Simulation summary

Compound	System	Functional	Hirshfeld charge on the Se atom [e]	Hirshfeld charge on the methyl ligand [e]	Hirshfeld charge on the trimethylsiloxo ligand [e]	Hirshfeld spin population on the Se atom	Hirshfeld spin population on the methyl ligand	Hirshfeld spin population on the trimethylsiloxo ligand
gaseous SeMe(OSiMe3)⁺	doublet, cation of: methyl(trimethylsiloxo)selenium	ωB97X-D3(BJ)	0.57	0.20	0.23	0.69	0.06	0.26